Calculated properties

Crystal  Symmetry  Case  Functional  Result  measured
Li2BaTe2  P-3m1  -  r2SCAN  density 4.27 g/cm³; E$_{compound}$ − E$_{competing}$ phases 18 meV/atom; E$_{coh}$ per atom 3.49 eV per atom  -
As$_{2}$DyK$_{3}$S$_{8}$  C2/c  -  r2SCAN+rVV10  density 3.06 g/cm³; E$_{compound}$ − E$_{competing}$ phases -2 meV/atom  -
La$_{8}$O$_{32}$TaV$_{7}$  P1  -  HSE06  density 5.33 g/cm³; E$_{compound}$ − E$_{competing}$ phases 41 meV/atom  -
Mo$_{32}$S$_{63}$Te  P3m1  -  r2SCAN+rVV10  density 4.95 g/cm³; E$_{compound}$ − E$_{competing}$ phases 2 meV/atom; E$_{coh}$ per atom 5.02 eV per atom  -
BGaPt$_{3}$  R32  -  r2SCAN  density 15.08 g/cm³; E$_{compound}$ − E$_{competing}$ phases 10 meV/atom; E$_{coh}$ per atom 5.66 eV per atom; Fermi-level density of states 0.23 per eV per atom  -
Ba$_{2}$GeS$_{10}$Sb$_{4}$  P4$_{2}$/mbc  -  r2SCAN+rVV10  density 4.36 g/cm³; E$_{compound}$ − E$_{competing}$ phases -5 meV/atom; E$_{coh}$ per atom 3.88 eV per atom  Ba2GeS10Sb4 (tetragonal): density 4.395 g/cm³ (calculated from X-ray cell)
Cu$_{2}$HgSSe$_{3}$Sn  Cm  -  r2SCAN+rVV10  density 6.34 g/cm³; E$_{compound}$ − E$_{competing}$ phases 17 meV/atom; E$_{coh}$ per atom 3.29 eV per atom  -
AsSe$_{2}$  C2/m  -  rev-vdW-DF2  density 5.22 g/cm³; E$_{compound}$ − E$_{competing}$ phases 27 meV/atom  -
PSbSnZn  I2$_{1}$2$_{1}$2$_{1}$  -  r2SCAN  density 5.22 g/cm³; E$_{coh}$ per atom 2.80 eV per atom  -
Cd$_{4}$Pd  Im$\bar{3}$m  -  r2SCAN  density 7.70 g/cm³; E$_{compound}$ − E$_{competing}$ phases 54 meV/atom; E$_{coh}$ per atom 1.86 eV per atom; Fermi-level density of states 0.23 per eV per atom  -
NSc$_{4}$  C2/c  -  r2SCAN+rVV10  density 3.27 g/cm³; E$_{compound}$ − E$_{competing}$ phases 103 meV/atom; E$_{coh}$ per atom 5.14 eV per atom; Fermi-level density of states 0.84 per eV per atom  -
Ti2Ni3Ir3  P4mm  -  r2SCAN+rVV10  density 13.69 g/cm³; E$_{compound}$ − E$_{competing}$ phases 42 meV/atom; E$_{coh}$ per atom 6.51 eV per atom; Fermi-level density of states 0.58 per eV per atom  -
CaPd$_{2}$Y$_{2}$  R$\bar{3}$  NM calculation  r2SCAN+rVV10  density 5.89 g/cm³; E$_{coh}$ per atom 4.63 eV per atom; Fermi-level density of states 0.883 per eV per atom  -
realgar (arsenic(II) sulfide)  -  -  r2SCAN+rVV10  density 3.55 g/cm³; E$_{compound}$ − E$_{competing}$ phases 24 meV/atom; E$_{coh}$ per atom 3.21 eV per atom  density 3.56 g/cm³ (realgar, 298 K)
Bi$_{3}$O$_{7}$Ta  C222$_{1}$  -  r2SCAN+rVV10  density 9.44 g/cm³; E$_{compound}$ − E$_{competing}$ phases 20 meV/atom; E$_{coh}$ per atom 5.22 eV per atom  Bi3O7Ta (phase not stated): density 9.327 g/cm³ (from XRD lattice parameters)
magnesium aluminum oxide spinel  -  -  r2SCAN+rVV10  density 3.59 g/cm³; E$_{compound}$ − E$_{competing}$ phases -33 meV/atom; E$_{coh}$ per atom 6.26 eV per atom  density 3.6 g/cm³, cohesive energy 6.101 eV per atom